First-principles data

intermediate complex in the ligand exchange MoBr$_{4}$ + Al(CH$_{3}$)$_{3}$ → Mo(CH$_{3}$)Br$_{3}$ + Al(CH$_{3}$)$_{2}$Br in the gas phase, multiplicity = 3, bonds present: both old and new by ωB97X-V → interatomic distance R(Mo-Br) for the bond cleaved during the reaction 2.79 Å, MBO of the Mo–Br bond that breaks in the reaction 0.53, interatomic distance R(Al-C) for the bond cleaved during the reaction 2.11 Å, MBO of the Al–C bond that breaks in the reaction 0.53, separation of the molybdenum and carbon atoms between which the reaction forms a bond 2.28 Å, Mo-C Mayer bond order (bond formed by the reaction) 0.70